U$_4$SbPN$_4$ (Cmmm, #65) / HSE06 hybrid DFT (remark: doubtful: it includes the strain energy of another functional's geometry) / heat of formation -1.54 eV atom⁻¹
Sr2Fe2OSe2F2 (I4/mmm), neutral Fe interstitial, 36-atom cell / HSE06 hybrid DFT / DOS near E$_F$ (about ±0.4 eV) 0.006 states/eV per atom / net spin magnetization integrated over the cell 34 μ_B / largest local spin magnetic moment μ$_{spin}$ 3.486 μ_B
NbNi$_2$Al (P4/mmm, #123) / MACE-MPA-0 (machine-learned potential) / G$_{VRH}$ 82.24 GPa / Young's modulus (Voigt–Reuss–Hill average) 216.6 GPa / elastic stiffness constant C$_{11}$ 262.6 GPa / elastic stiffness constant C$_{12}$ 146.4 GPa / elastic stiffness constant C$_{13}$ 165.9 GPa / elastic stiffness constant C$_{33}$ 302.4 GPa
Ca$_3$Pd$_2$Au(010) (Cmmm, #65), film 7.4 angstroms in thickness / r2SCAN meta-GGA / work function 2.99 eV
Ba$_2$VS$_4$ (I4/mmm, #139) / MACE-MPA-0 (machine-learned potential) / lowest zone-center optical phonon frequency (negative if imaginary) -99.15 cm^-1
Hg2Zn3S2Te3 (Imm2), (010) surface, 8.5 Å film / SevenNet-0 (machine-learned potential) / surface formation energy 0.12 J m⁻²
Ta$_7$Nb$_5$ (Cmmm, #65), substitutional Cr impurity at the Nb site (site 3 of 3), 1 of 10 replaced / r2SCAN meta-GGA / unit-cell edge length a 6.592 Å / unit-cell edge length b 19.70 Å / c lattice constant 3.287 Å / average of the 8 shortest interatomic distances from the doping site 2.773 Å / change in average atomic volume -1.471 %
La$_2$Pd$_4$P$_3$(100) (I-4m2, #119), film 4.2 angstroms in thickness / HSE06 hybrid DFT / DOS near E$_F$ (about ±0.2 eV) 0.428 states/eV per atom
BaCaAu$_2$As$_2$ (P-3m1, #164), neutral Au vacancy defect, 24-site supercell, all Δμ = 0 relative to the elemental phases / r2SCAN meta-GGA (remark: doubtful) / defect formation enthalpy ΔH$_f$ 0.79 eV
La$_3$YO$_6$ (R-3, #148), substitutional Pb impurity at the Y site (site 1 of 2), 1 of 4 replaced / r2SCAN+rVV10 / net spin magnetization integrated over the cell 1 μ_B / largest local spin magnetic moment μ$_{spin}$ 0.207 μ_B
SnP$_2$O$_6$F$_2$ (P-3, #147), substitutional Si impurity at the P site, 1 of 6 replaced / HSE06+D3(BJ) / calculated maximum gap around the Fermi energy 5.070 eV / calculated E$_{LUMO}$ − E$_{HOMO}$ 1.383 eV / net spin magnetization integrated over the cell 1 μ_B / largest local spin magnetic moment μ$_{spin}$ 0.288 μ_B
VNiGe (P2$_1$/m, #11) / GGA-PBEsol / bulk modulus B$_0$ 192 GPa
Ga2AlP2Sb (Imm2), (010) surface, 12.0 Å film / r2SCAN meta-GGA / surface formation energy 0.86 J m⁻²
Mg$_4$CdTe$_5$ (R3m, #160) / GGA-PBEsol / Debye temperature from elastic constants 176.3 K
Zr$_6$RuSi$_2$ (P-62m, #189) / HSE06 hybrid DFT / elastic stiffness constant C$_{33}$ 163.2 GPa / elastic stiffness constant C$_{44}$ 70.37 GPa / Poisson's ratio from the Hill-averaged bulk and shear moduli 0.307 / v$_L$ (polycrystal) 5.594 km/s / polycrystalline shear wave velocity 2.954 km/s / Debye temperature from elastic constants 365.1 K
BaFe2F8 (C2), O substituting for F (site 2 of 4), 1 in 24 / HSE06 hybrid DFT / calculated maximum gap around the Fermi energy 3.955 eV / calculated E$_{LUMO}$ − E$_{HOMO}$ 3.955 eV / net spin magnetization integrated over the cell 1 μ_B / largest local spin magnetic moment μ$_{spin}$ 4.227 μ_B
Cd$_4$SeTe$_3$ (P-4m2, #115), neutral Te vacancy defect (site 2 of 2), 32-atom supercell / r2SCAN meta-GGA / calculated maximum gap around the Fermi energy 1.098 eV / calculated E$_{LUMO}$ − E$_{HOMO}$ 1.098 eV
MgAg3Zn3 (P63/m) / GGA-PBEsol / bulk modulus B$_0$ 96 GPa
RbAuTe(11-20) (P6$_3$/mmc, #194), film 9.4 angstroms in thickness / MGGAC / calculated direct gap E$_g$,dir 2.724 eV
HfNb$_2$IrO$_8$ (Cmmm, #65), neutral Hf antisite on the Nb site, 24-site supercell, all Δμ = 0 relative to the elemental phases / BLYP (remark: doubtful: it includes the strain energy of another functional's geometry) / defect formation enthalpy ΔH$_f$ -2.23 eV
Pb$_2$CdSe$_2$Te (P-3m1, #164), neutral Cd antisite on the Pb site, 24-atom supercell / HSE06 hybrid DFT / calculated maximum gap around the Fermi energy 0.784 eV / calculated E$_{LUMO}$ − E$_{HOMO}$ 0.784 eV
In$_5$Al (Fmmm, #69), substitutional Ga impurity at the Al site, 1 of 4 replaced / r2SCAN meta-GGA / average of the 10 shortest interatomic distances from the doping site 3.049 Å / change in average atomic volume 0.191 %
Ba$_4$Cu$_3$O$_6$Se (Im-3m, #229), neutral Cu vacancy defect, 28-site supercell, all Δμ = 0 relative to the elemental phases / r2SCAN+rVV10 / defect formation enthalpy ΔH$_f$ 1.66 eV
InCr$_4$CoSe$_8$ (F-43m, #216) / HSE06 hybrid DFT / DOS near E$_F$ (about ±0.4 eV) 0.224 states/eV per atom / degree of spin polarisation around E$_F$ 87.74 % / largest local spin magnetic moment μ$_{spin}$ 3.181 μ_B
VCo$_7$ (Fm-3m, #225), neutral Co vacancy defect (next to 10 Co and 2 V), 32-atom supercell / LDA (VWN) (remark: doubtful) / DOS near E$_F$ (about ±0.4 eV) 1.349 states/eV per atom / degree of spin polarisation around E$_F$ -38.68 % / net spin magnetization integrated over the cell 31.01 μ_B / largest local spin magnetic moment μ$_{spin}$ 1.691 μ_B
Sc$_7$CBr$_{12}$ (R3, #146), substitutional Bi impurity at the Sc site (6-fold site), with 14.3% bismuth / r2SCAN meta-GGA (remark: doubtful: a missing or small moment may come from starting with too little spin, or none) / DOS near E$_F$ (about ±0.4 eV) 0.361 states/eV per atom
Mn3FeB3C (Pm) / GGA-PBEsol / volume per atom 7.8 Å3/atom
InGaAl3P5 (R3m), (11-20) surface, 5.9 Å film / r2SCAN meta-GGA / mean distance to the closest neighbouring atom 2.352 Å / film thickness measured between the outermost atomic centers 4.668 Å / shortest interatomic contact 2.306 Å
NiSnSb (R-3m, #166), substitutional Bi impurity at the Sb site, 1 of 8 replaced / GGA-PBEsol / DOS near E$_F$ (about ±0.4 eV) 0.514 states/eV per atom
BaPt2CuGa4 (R-3m), neutral Ba vacancy, 32-atom cell / GGA-PBEsol / DOS near E$_F$ (about ±0.4 eV) 0.373 states/eV per atom
Cu2ZrS3, neutral S vacancy (next to 2 Cu and 2 Zr) in a sheet, 36-atom cell / HSE06 hybrid DFT (remark: doubtful) / E$_{vac}$ − E$_{VBM}$ 5.85 eV
Pd$_6$Zn$_2$B, (111) thin film, approximately 9 Å thick, indexed in the unit cell of the ordered structure / HSE06 hybrid DFT / work function 4.62 eV